Computed values

Fe2SbTe in P-6m2, #187, -0.8% uniaxial strain along [0001] by r2SCAN -> magnetic moment 0.9 Bohr magnetons per atom
Ge2MoCrTe6, sheet, +1% biaxial strain in its plane by LDA -> magnetic moment 0.6 Bohr magnetons per atom